Calculated properties

| compound | case | theory | remark | result |
|---|---|---|---|---|
| 180° domain wall on (100) in polar orthorhombic (Pca21) ZrO2 | with the tetragonal pattern reversed and the polar layers in register, strained across the polar axis by 0% along a and +1.5% along b | DFT (PBEsol) | not checked against measurements | σDW 259.5 mJ/m²; collective domain-wall motion barrier (one step, O crossing the cation plane) 21.9 mJ/m²; polarization jump across the wall, with O passing through the cation plane 134.2 μC/cm² |
| 180° domain wall on (010) in polar orthorhombic (Pca21) Hf0.5Zr0.5O2 | with the tetragonal pattern reversed and the polar layers in register, which is locally Pbca, cations ordered in planes that alternate along c, at -2% biaxial strain across the polar axis | r2SCAN meta-GGA | not checked against measurements; a lower form on the path isn't counted | σDW -60.6 mJ/m²; collective domain-wall motion barrier (one step, O crossing the cation plane) 188.2 mJ/m² |
| 180° domain wall on (010) in polar orthorhombic (Pca21) HfO2 | wall preserving the tetragonal pattern but offsetting the polar layers by half a cell, Δa/a = 0% and Δb/b = -3% at right angles to the polar axis | LDA on r2SCAN+rVV10 geometries | not checked against measurements | σDW 501.4 mJ/m²; wall-migration barrier for the entire wall advancing one step, each O staying in its own cation tetrahedron 140.2 mJ/m² |